compound  system  method  remark  result
H-transfer step from adsorbed CF3C(O)CCOH to the Rh(100) surface, CF3C(O)CCOH* → CF3C(O)CCO* + H*  -  rev-vdW-DF2  this method missed its lab check  ETS − EIS, with the adsorbed reactant as initial state 1.22 eV; Ea,app (from the gas-phase reactant) -3.31 eV
the reaction SiH2Cl2* → SiHCl2* + H* on Si-terminated PtSi(011) (axes b < a < c) precovered with 6.3 Cl per nm²  1.58 nm² cell  r²SCAN+rVV10//rev-vdW-DF2  the same calculation in rev-vdW-DF2 missed its lab check on clean surfaces' barriers; the surface itself rearranges  ETS − EIS, with the adsorbed reactant as initial state 0.97 eV; reverse activation energy relative to the separately adsorbed products 0.95 eV; Ea,app (from the gas-phase reactant) 0.66 eV
dissociation of adsorbed Si2H6 into adsorbed SiH3SiH2 and adsorbed H on the Si-terminated (011) surface of IrSi (b < a < c setting) precovered with 5.1 F per nm²  1.57 nm² surface supercell  r²SCAN+rVV10//rev-vdW-DF2  the same calculation in rev-vdW-DF2 missed its lab check on clean surfaces' barriers; an adsorbed state may be short-lived; it may split as it lands  ETS − EIS, with the adsorbed reactant as initial state 0.08 eV
the reaction CH3CH2CH2CH3* → CH3CH2CH2CH2* + H* on Al/Cu-terminated θ-CuAl2(101)  -  optB88-vdW//rev-vdW-DF2  the same calculation in rev-vdW-DF2 missed its lab check  ETS − EIS, with the adsorbed reactant as initial state 1.65 eV; Ea,app (from the gas-phase reactant) 1.22 eV